compound & symmetry & system & functional & result \\
\hline
Mo & Im-3m & ordered alloy with Si on 1 of 16 Mo sites, neutral Mo15Si cell of symmetry Pm-3m, in tension along [100], other stresses relaxed & PBEsol & true stress at 13.8% elongation 24.9 GPa; true stress at 15% elongation 23.8 GPa \\
Ru & Fm-3m & in tension along [210], other stresses relaxed & RPBE & true stress at 1% elongation 3.78 GPa; true stress at 2.5% elongation 9.03 GPa; true stress at 5% elongation 17.2 GPa \\